Calculated properties

LAK with a full core hole on r²SCAN geometries predicts that an O atom (neighbours Ga at 1.84 Å (which has 4 O), Zn at 1.94 Å (4 O), In at 2.08 Å (5 O); 3.29 Å from the defect) at an O vacancy (charge 0; the missing O was bonded to 1 In, 1 Ga and 1 Zn; nearest metals Zn at 1.6 Å, Ga at 1.8 Å, In at 2.5 Å, Zn at 2.6 Å and In at 3.1 Å) in low-density a-InGaZnO$_{4}$ (ρ = 5.24 g/cm³) (remark: such values missed their lab check; a learned potential made the glass) has a shift in the O K-edge absorption threshold with respect to the same atom without the defect of -0.25 eV and a shift of the intensity-weighted mean energy of the O K-edge absorption vs. the same atom with the defect absent of 0.14 eV.
LAK with a full core hole on r²SCAN geometries predicts that an O atom (of a hydroxyl; neighbours Zn at 2.01 Å (which has 4 O), Zn at 2.08 Å (5 O), In at 2.36 Å (6 O); H at 0.970 Å; 0.97 Å from the defect) at interstitial H (charge +1; as a hydroxyl; nearest metals Zn at 2.4 Å, Zn at 2.6 Å, Zn at 2.9 Å, In at 2.9 Å and In at 3.4 Å) in amorphous In-Ga-Zn-O (In:Ga:Zn = 1:1:2) (remark: such values missed their lab check; a learned potential made the glass) has a shift in the O K-edge absorption threshold with respect to the same atom without the defect of 1.45 eV and a shift of the intensity-weighted mean energy of the O K-edge absorption vs. the same atom with the defect absent of 0.83 eV.
LAK with a full core hole on r²SCAN geometries gives an O atom (neighbours Ga at 1.90 Å (which has 6 O), Zn at 1.96 Å (5 O), In at 2.02 Å (5 O); 3.18 Å from the defect) at an O vacancy (charge +2; the missing O was bonded to 3 In and 1 Zn; nearest metals In at 2.4 Å, In at 2.6 Å, Zn at 2.6 Å, In at 2.7 Å and In at 3.3 Å) in amorphous In-Ga-Zn oxide (In:Ga:Zn = 4:1:1) (remark: such values missed their lab check; a learned potential made the glass) a shift in the O K-edge absorption threshold with respect to the same atom without the defect of -0.65 eV and a shift of the intensity-weighted mean energy of the O K-edge absorption vs. the same atom with the defect absent of 0.73 eV.
LAK with a full core hole on r²SCAN geometries predicts that an O atom (neighbours Ga at 1.83 Å (which has 5 O), In at 2.10 Å (5 O), In at 2.16 Å (4 O); 3.34 Å from the defect) at an O vacancy (charge 0; the missing O was bonded to 3 In and 1 Zn; nearest metals In at 1.7 Å, In at 1.8 Å, In at 2.7 Å, Zn at 2.7 Å and In at 3.6 Å) in amorphous In-Ga-Zn-O (In:Ga:Zn = 5:1:3) (remark: such values missed their lab check; a learned potential made the glass) has a shift in the O K-edge absorption threshold with respect to the same atom without the defect of -0.26 eV and a shift of the intensity-weighted mean energy of the O K-edge absorption vs. the same atom with the defect absent of 0.02 eV.
LAK with a full core hole on r²SCAN geometries gives an O atom (neighbours Ga at 1.92 Å (which has 5 O), In at 2.02 Å (5 O), In at 2.03 Å (6 O); 3.75 Å from the defect) at an O vacancy (charge 0; the missing O was bonded to 2 In, 1 Ga and 1 Zn; nearest metals Zn at 1.4 Å, In at 2.3 Å, In at 2.4 Å, Ga at 2.4 Å and Zn at 3.5 Å) in amorphous In-Ga-Zn-O (In:Ga:Zn = 2:1:1) (remark: such values missed their lab check; a learned potential made the glass; it may ionize in a larger cell) a shift in the O K-edge absorption threshold with respect to the same atom without the defect of -0.36 eV and a shift of the intensity-weighted mean energy of the O K-edge absorption vs. the same atom with the defect absent of 0.43 eV.
LAK with a full core hole on r²SCAN geometries gives an O atom (of a hydroxyl; neighbours In at 2.12 Å (which has 5 O), In at 2.16 Å (5 O), Zn at 2.46 Å (5 O); H at 1.040 Å; 1.04 Å from the defect) at interstitial H (charge +1; as a hydroxyl; nearest metals Zn at 2.4 Å, In at 2.5 Å, Zn at 2.6 Å, In at 2.7 Å and Zn at 2.7 Å) in amorphous In-Zn oxide (In:Zn = 1:1) (remark: such values missed their lab check; a learned potential made the glass; includes a lasting rearrangement of the glass) a shift in the O K-edge absorption threshold with respect to the same atom without the defect of 1.63 eV and a shift of the intensity-weighted mean energy of the O K-edge absorption vs. the same atom with the defect absent of 1.50 eV.
LAK with a full core hole on r²SCAN geometries predicts that an O atom (neighbours In at 2.14 Å (which has 5 O), In at 2.19 Å (6 O), In at 2.23 Å (6 O), In at 2.26 Å (6 O); 2.36 Å from the defect) at an O vacancy (charge +2; the missing O was bonded to 2 In and 1 Ga; nearest metals In at 2.1 Å, Ga at 2.5 Å, In at 2.6 Å, In at 3.2 Å and In at 3.3 Å) in amorphous indium gallium oxide with an atomic In:Ga ratio of 1:1 (remark: such values missed their lab check; a learned potential made the glass; includes a lasting rearrangement of the glass) has a shift in the O K-edge absorption threshold with respect to the same atom without the defect of 0.04 eV and a shift of the intensity-weighted mean energy of the O K-edge absorption vs. the same atom with the defect absent of -0.17 eV.
r²SCAN with half a core hole gives an O atom (neighbours Ga at 1.90 Å (which has 5 O), In at 2.10 Å (6 O), Zn at 2.11 Å (4 O), Zn at 2.20 Å (4 O); 2.79 Å from the defect) at an O vacancy (charge 0; the missing O was bonded to 1 Ga and 3 Zn; nearest metals Zn at 1.5 Å, Ga at 1.6 Å, Zn at 2.2 Å, Zn at 2.6 Å and Zn at 2.8 Å) in amorphous In-Ga-Zn-O (In:Ga:Zn = 1:1:4) (remark: such values missed their lab check; a learned potential made the glass; includes a lasting rearrangement of the glass) a shift in the O K-edge absorption threshold with respect to the same atom without the defect of -0.22 eV and a shift of the intensity-weighted mean energy of the O K-edge absorption vs. the same atom with the defect absent of -0.32 eV.
LAK with a full core hole on r²SCAN geometries gives an O atom (neighbours Zn at 1.94 Å (which has 4 O), Zn at 1.96 Å (3 O), Zn at 2.16 Å (5 O), In at 2.27 Å (6 O); 2.52 Å from the defect) at an O vacancy (charge +2; the missing O was bonded to 1 In and 3 Zn; nearest metals Zn at 2.1 Å, In at 2.2 Å, Zn at 2.3 Å, Zn at 2.4 Å and In at 3.4 Å) in amorphous indium zinc oxide with an atomic In:Zn ratio of 1:3 (remark: such values missed their lab check; a learned potential made the glass; includes a lasting rearrangement of the glass) a shift in the O K-edge absorption threshold with respect to the same atom without the defect of -0.08 eV and a shift of the intensity-weighted mean energy of the O K-edge absorption vs. the same atom with the defect absent of -0.21 eV.
r²SCAN with half a core hole gives an O atom (neighbours Ga at 1.82 Å (which has 4 O), Ga at 1.89 Å (5 O), In at 2.09 Å (5 O); 2.66 Å from the defect) at an O vacancy (charge 0; the missing O was bonded to 1 In, 2 Ga and 1 Zn; nearest metals Ga at 1.6 Å, In at 1.7 Å, Ga at 2.5 Å, Zn at 2.6 Å and In at 3.8 Å) in amorphous In-Ga-Zn-O (In:Ga:Zn = 1:2:1) (remark: such values missed their lab check; a learned potential made the glass) a shift in the O K-edge absorption threshold with respect to the same atom without the defect of -0.10 eV and a shift of the intensity-weighted mean energy of the O K-edge absorption vs. the same atom with the defect absent of -0.17 eV.
r²SCAN with a full core hole predicts that an O atom (neighbours Ga at 1.89 Å (which has 4 O), Ga at 1.90 Å (3 O), Zn at 2.05 Å (4 O), Zn at 2.37 Å (4 O); 2.36 Å from the defect) at an O vacancy (charge 0; the missing O was bonded to 1 In, 1 Ga and 2 Zn; nearest metals Ga at 1.7 Å, In at 1.9 Å, Zn at 2.4 Å, Zn at 2.9 Å and Zn at 2.9 Å) in amorphous In-Ga-Zn-O (In:Ga:Zn = 3:1:2) (remark: such values missed their lab check; a learned potential made the glass; includes a lasting rearrangement of the glass) has a shift in the O K-edge absorption threshold with respect to the same atom without the defect of 0.09 eV and a shift of the intensity-weighted mean energy of the O K-edge absorption vs. the same atom with the defect absent of -0.26 eV.
r²SCAN with half a core hole gives an O atom (of a hydroxyl; neighbours Zn at 1.97 Å (which has 5 O), In at 2.25 Å (6 O); H at 0.983 Å; 0.98 Å from the defect) at interstitial H (charge +1; as a hydroxyl; nearest metals Ga at 2.3 Å, Zn at 2.5 Å, In at 2.5 Å, Ga at 2.6 Å and Zn at 2.9 Å) in amorphous In-Ga-Zn oxide (In:Ga:Zn = 2:1:2) (remark: such values missed their lab check; a learned potential made the glass) a shift in the O K-edge absorption threshold with respect to the same atom without the defect of 1.84 eV and a shift of the intensity-weighted mean energy of the O K-edge absorption vs. the same atom with the defect absent of 1.34 eV.
LAK with a full core hole on r²SCAN geometries gives an O atom (neighbours Ga at 1.83 Å (which has 4 O), Zn at 1.86 Å (4 O), In at 2.04 Å (5 O); 3.11 Å from the defect) at an O vacancy (charge 0; the missing O was bonded to 1 In and 3 Zn; nearest metals In at 1.2 Å, Zn at 2.0 Å, Zn at 2.4 Å, Zn at 2.8 Å and Zn at 3.3 Å) in amorphous In-Ga-Zn-O (In:Ga:Zn = 3:1:1) (remark: such values missed their lab check; a learned potential made the glass) a shift in the O K-edge absorption threshold with respect to the same atom without the defect of -0.31 eV and a shift of the intensity-weighted mean energy of the O K-edge absorption vs. the same atom with the defect absent of 0.19 eV.
r²SCAN with a full core hole predicts that an O atom (of a hydroxyl; neighbours In at 2.22 Å (which has 6 O), In at 2.26 Å (6 O), In at 2.60 Å (7 O); H at 0.975 Å; 0.97 Å from the defect) at interstitial H (charge +1; as a hydroxyl; nearest metals In at 2.6 Å, In at 2.7 Å, In at 2.8 Å, Ga at 2.9 Å and In at 3.5 Å) in amorphous indium gallium oxide with an atomic In:Ga ratio of 3:1 (remark: such values missed their lab check; a learned potential made the glass) has a shift in the O K-edge absorption threshold with respect to the same atom without the defect of 1.86 eV and a shift of the intensity-weighted mean energy of the O K-edge absorption vs. the same atom with the defect absent of 0.83 eV.
LAK with a full core hole on r²SCAN geometries predicts that an O atom (neighbours Zn at 1.82 Å (which has 4 O), Zn at 1.89 Å (4 O), Zn at 1.91 Å (4 O); 2.63 Å from the defect) at an O vacancy (charge +2; the missing O was bonded to 1 Ga and 2 Zn; nearest metals Zn at 1.9 Å, Ga at 2.4 Å, Zn at 2.5 Å, Ga at 2.8 Å and Zn at 3.6 Å) in amorphous In-Ga-Zn-O (In:Ga:Zn = 1:3:6) (remark: such values missed their lab check; a learned potential made the glass) has a shift in the O K-edge absorption threshold with respect to the same atom without the defect of -1.20 eV and a shift of the intensity-weighted mean energy of the O K-edge absorption vs. the same atom with the defect absent of 0.18 eV.